Calculated properties

A sheet of Bi2Sb2S3Te3 (P2/m) (3 layers) was studied in HISS, where its calculated band gap equals 0.6 eV.